Computed values

TiCo2Ta (P4/mmm) | MACE-MPA-0 (machine-learned potential) (remark: not the ground state) | elastic constant C44: 48.02 GPa | Poisson's ratio (Hill average): 0.453 | longitudinal speed of sound in a polycrystal: 4.549 km/s | transverse speed of sound in a polycrystal: 1.329 km/s | elastic Debye temperature: 187.8 K
MgSnCSe (R3m) | MACE-MPA-0 (machine-learned potential) | elastic constant C44: 4.76 GPa | Poisson's ratio (Hill average): 0.360 | longitudinal speed of sound in a polycrystal: 4.152 km/s | transverse speed of sound in a polycrystal: 1.944 km/s | elastic Debye temperature: 232.4 K
InGaAlSb3 (P3m1) | MACE-MPA-0 (machine-learned potential) | elastic constant C44: 18.92 GPa | Poisson's ratio (Hill average): 0.294 | Vickers hardness (empirical estimate): 3.335 GPa | longitudinal speed of sound in a polycrystal: 3.882 km/s | transverse speed of sound in a polycrystal: 2.098 km/s | elastic Debye temperature: 220.0 K
MgSnAs2 (P3m1) | PET-OMAD-S (machine-learned potential) | elastic constant C44: 15.43 GPa | Poisson's ratio (Hill average): 0.335 | longitudinal speed of sound in a polycrystal: 3.891 km/s | transverse speed of sound in a polycrystal: 1.940 km/s | elastic Debye temperature: 214.3 K
TiTaCo3Al3 (R-3m, no. 166) | MACE-MPA-0 (machine-learned potential) | elastic constant C44: 51.60 GPa | Poisson's ratio (Hill average): 0.304 | longitudinal speed of sound in a polycrystal: 5.473 km/s | transverse speed of sound in a polycrystal: 2.904 km/s | elastic Debye temperature: 405.2 K
Pb2FeTaO6 (P4/mmm, no. 123) | PET-OMat-S (machine-learned potential) | elastic constant C44: 64.29 GPa
Cu (Fm-3m) | PBEsol | elastic constant C44: 92.27 GPa | Poisson's ratio (Hill average): 0.341 | longitudinal speed of sound in a polycrystal: 5.125 km/s | transverse speed of sound in a polycrystal: 2.516 km/s | elastic Debye temperature: 374.4 K; vs lab value: C44 = 75 GPa (from elastic measurements), Poisson's ratio = 0.36 (commercially pure), longitudinal speed of sound = 5 km/s (298 K), transverse speed of sound = 2.27 km/s (approximate), Debye temperature = 343 K (fcc)
Cu3In (Pm-3m), on the lattice of Cu3Ge | PBE | elastic constant C44: 92.69 GPa | Poisson's ratio (Hill average): 0.365 | longitudinal speed of sound in a polycrystal: 5.151 km/s | transverse speed of sound in a polycrystal: 2.376 km/s | elastic Debye temperature: 339.5 K